crystal & symmetry & case & theory & result \\
\hline
AgLaSe$_3$Sr & C2/m & (010) in-plane biaxial strain of -1.5% & r2SCAN meta-GGA & energy relative to the unstrained cell 3.545 meV/atom; mean in-plane stress, positive in tension -1.314 GPa \\
ErPt$_3$ & Pm-3m & - & OFR2 & magnetic moment 0.8 μB per atom \\